Computed values

1. Cl6Cs2KRh in #225: MACE-MPA-0 (machine-learned potential) V/N 32 Å³/atom
2. Zr3NbBi, (001) film, about 11 Å thick (on the ordered crystal's own axes), with As for the outermost Bi: HSE06 DOS near EF (about ±0.2 eV) 0.730 states/eV per atom
3. AsGa2In2N3 in #160, neutral vacant N site (Va_N) (next to 1 Ga and 3 In), 32-atom cell: r2SCAN mean outward NN displacement Δr around the defect -0.067 Å, largest host-atom relaxation distance 0.099 Å
4. Mg5SrZn2 in #71, neutral vacant Zn site (Va_Zn), 24-atom cell: AM05 DOS near EF (about ±0.4 eV) 0.494 states/eV per atom
5. AuSn in #62: r2SCAN DOS near EF (about ±0.4 eV) 0.405 states/eV per atom
6. Rb2YScS4 in P-3m1, (11-20) surface, 5.9 Å film: HISS computed lowest direct bandgap 3.139 eV
7. montebrasite (AlHLiO5P), Ge dopant on a P site (Ge_P), 1 in 4: PET-OMat-S (machine-learned potential) ΔE_sub 4.8 eV
8. GaLiSi(110) in #216, 16.4 Å film: HISS ionization potential (IP) 4.2 eV
9. CuHfZr2(110) in #123, 4.4 Å film: optB88-vdW DOS near EF (about ±0.2 eV) 1.102 states/eV per atom
10. AsCsZn in #194, neutral Zn-on-As antisite (Zn_As), 24-atom cell: revPBE0 (remark: doubtful: the moment doesn't fit the electron count, so bands are partly filled on this k-mesh) total spin moment per cell 1.5 μ_B, maximum site-projected spin moment 0.140 μ_B
11. AlBiS2(110) in #13, 9.6 Å film: HSE06 ionization potential (IP) 5.5 eV
12. CoIr2(110) in #139, 9.4 Å film: HSE06 (remark: doubtful) workfunction 5.0 eV
13. IrMg4Zn in #87, Au dopant on an Ir site (Au_Ir), 1 in 10: r2SCAN+rVV10 DOS near EF (about ±0.4 eV) 0.391 states/eV per atom
14. Au4Ag in I4/mmm, Li substituting for Ag, 1 in 5: r2SCAN (remark: doubtful: the k-mesh, or the interpolation on it, may be too coarse) unit cell dimension a 2.881 Å, lattice constant c 20.86 Å
15. CuGeSr in #109: PBEsol V/N 22 Å³/atom
16. Nb5Ru3 in #123: r2SCAN+SOC DOS near EF (about ±0.2 eV) 1.069 states/eV per atom